Compound	Case	Theory	Remark	Result
Mo(110) at a terrace loading of 3.6 Cl/nm²	etch step *MoOCl2 + *Cl → MoOCl3(g) (the Mo is an adatom, and takes Cl from the terrace), 1.12 nm^2 surface supercell	rev-vdW-DF2//r²SCAN+rVV10	not checked against measurements; a higher saddle may lie on the way; the saddle may be that of another motion	ΔE‡ 0.74 eV
the gas-phase dissociative electron attachment e⁻ + SiClBrI → SiBrI⁻ + Cl	-	ωB97M-V//ωB97X-D3(BJ)	not checked against measurements	thermochemical threshold at 0 K 1.28 eV